Q: What does MEAM (force field) give for CoMn [#156] ((10-10)-plane biaxial strain: +2.4%)?
A: The strain energy per atom is 10.10 meV per atom and the ⟨σ∥⟩ (tension positive) is 5.599 GPa.

Task: estimate the PET-OMat-S (machine-learned potential) result for V2Cr2Al5 [#71] ((001)-plane biaxial strain: -1%).
Answer: strain energy per atom 2.157 meV per atom and ⟨σ∥⟩ (tension positive) -2.450 GPa